Computed values

1. vacancy on an O site in a stack of m-HfO2(001) with TiN(111) electrodes on both sides, in monoclinic HfO2, 4.7 Å from the outermost electrode layer at interface 2, site with 3 Hf nearest neighbours, areal density 6.3×10¹³ cm⁻²: LAK (remark: one site in one model) defect charge q for the Fermi level at that of the electrode 0.00 e, Bader electrons gained by the electrode from the defect -0.05